Calculated properties

compound	space group	system	functional	remark	result
CaGe2	P63mc	r2SCAN structure	PBEsol	-	ballistic-limit conductance per cross-sectional area, current crossing the (0001) plane 0.0839 ×10¹⁵ S/m²; ballistic-limit conductance per cross-sectional area, current crossing the (10-10) plane 0.106 ×10¹⁵ S/m²; ballistic-limit conductance per cross-sectional area, current crossing the (11-20) plane 0.107 ×10¹⁵ S/m²; ballistic-limit conductance per cross-sectional area, current crossing the (10-11) plane 0.106 ×10¹⁵ S/m²
amorphous indium gallium oxide (1:2 In:Ga) with one O replaced by N	-	in place of an O atom that had three Ga nearest neighbors at 1.87, 1.88 and 2.04 Å	HSE06 (relaxed in HSE06)	a learned potential made the glass; not checked against measurements, and a related check on crystals missed; one site in one model	effective U of the defect -0.06 eV
MgO	-	C on the O site	G0W0 from r²SCAN + r²SCAN relaxation energies	the host's gap may be too narrow; a doubtful quasiparticle; not converged with the cell's size; not checked against measurements	ε(−/2−) − E<sub>v</sub> 5.85 eV
HfO<sub>2</sub> on InAs(001) (In-term.)	-	model's 2 O atoms bonded to three Hf and one In in the amorphous HfO2 in a stack	PBEsol on HSE06 geometries	atoms' shifts narrowly missed their lab check; one small model of the interface	mean O 1s chemical shift (initial state) from the average binding energy in the bulk-like region of the amorphous HfO<sub>2</sub> 0.31 eV; lowest initial-state shift ΔE<sub>B</sub> of the O 1s level relative to its mean in the interior of the amorphous HfO<sub>2</sub> 0.10 eV; highest O 1s core-level BE shift excluding final-state effects, referenced to the mean line inside the amorphous HfO<sub>2</sub> 0.52 eV